DFT results

compound, symmetry, case, theory, remark, result
BaZn2AlGe, I4mm, "(100) surface plane, thickness t = 6.7 Å", MACE-MPA-0 (machine-learned potential), -, specific surface energy 0.68 J/m2
Ag2ZnSiO4, Pc, "Ru on the Ag site (site 2 of 2), 12.5% Ru-doped", MGGAC, -, net spin magnetisation per cell 3.004 μ_B; maximum atom-resolved spin moment 2.678 μ_B
SrZn2InGa, I4mm, "(100) surface plane, thickness t = 6.6 Å", r²SCAN, doubtful, density of electronic states g(E) within roughly 0.2 eV on either side of the Fermi level 0.444 states/eV per atom
CuAlF6, R-3, "neutral Cu vacancy, 32-atom cell", PBEsol+SOC, -, net spin magnetisation per cell 8.988 μ_B; maximum atom-resolved spin moment 1.104 μ_B; highest atom-resolved orbital moment mL in absolute value 0.102 μ_B
ordered Cd0.4Hg0.6S0.4Te0.6, R3m, "(11-20) surface plane, thickness t = 8.8 Å", HSE06, -, CBM depth below vacuum 4.06 eV
In3PAs2, Pm, -, GFN1-xTB (tight binding), -, cell volume per atom 27.5 Å³ per atom
Mg3Nb6O11, P-3m1, "Sr on the Mg site (4-fold site), 1 in every 6 substituted", LDA, doubtful: it includes the strain energy of another functional's geometry, substitutional energy 0.47 eV
ordered In0.5GaAl0.5O3, C2/c, "(001) surface plane, thickness t = 7.8 Å", PBEsol, -, calculated smallest valence-to-conduction band gap at the same k-point 1.311 eV
LaScNi2Ga2, P-3m1, "(11-20) surface, 8.5 Å film", SG4, -, WF 3.56 eV
CaCoMnGe2, I-4m2, -, PBEsol, -, length of lattice vector a 3.926 angstrom; unit cell dimension c 10.50 angstrom; mass density 6.141 g cm⁻³; mean nearest-neighbor separation 2.503 angstrom; shortest nearest-neighbor distance 2.362 angstrom
Ta8Sn, I4/mmm, "(100) surface, 9.8 Å film", r²SCAN, -, specific surface energy 3.12 J/m2
stannite Cu2CdSnTe4, -, -, HSE06, -, calculated HOMO-LUMO gap 0.689 eV
TaSi7C8, Cm, "neutral antisite Si on the C sublattice (site 2 of 8), 32 atoms/cell", GFN1-xTB (tight binding), -, density of electronic states g(E) within roughly 0.4 eV on either side of the Fermi level 0.133 states/eV per atom
Hf4ZrC4N, R3m, "neutral native N interstitial, 40-atom cell, μi = μi(pure element)", HSE06, doubtful: it includes the strain energy of another functional's geometry, ΔEf 2.57 eV
Sc2Fe3Cu, P63/mmc, "(10-10) surface, 4.2 Å film", r2SCAN+rVV10, doubtful: it includes the strain energy of another functional's geometry, specific surface energy 1.95 J/m2
Sr2ZnSb2, Cmc21, -, PBEsol, -, cell volume per atom 31.1 Å³ per atom